At the rev-vdW-DF2 level, the band of the O-C stretch of CH3 bonded to O (mixed with the Hf-O stretch of O bonded to C and Hf; the highest in wavenumber of 3 such; one mode per cell) at the reacting site before the step O-Hf(OMe)3* → O-HfH(OMe)2* + H2C=O (earlier: Hf(OMe)4 monomer binds at O-H and loses OMe as MeOH) on α-cristobalite SiO2(101) with a single-silanol density of 4.9 nm⁻² (simulation cell of 1.6 nm²) shows a mean length of the stretching bonds of 1.405 Å.